hexagonal tantalum diboride by HSE12s => computed E_gap 0.00 eV [experiment: band gap 0 eV (metallic, no gap)]
YAu4 (space group I4/mmm) by PET-OMAD-S (machine-learned potential) => volume per atom 19.6 Å^3/atom